DFT results

Cd3AsCl3 (space group Pnma) by r2SCAN+rVV10 => bulk modulus B_0 36 GPa